Computed values

compound; space group; theory; G_VRH [GPa]; VRH Young's modulus [GPa]; νH; longitudinal sound velocity vl (polycrystalline) [km/s]; shear sound speed (polycrystalline) [km/s]; elastic-constant Debye temperature TD [K]
Ag3Cu3Sn2; Pm; PET-OMat-S (machine-learned potential); 19.64; 54.78; 0.394; 3.505; 1.464; 191.6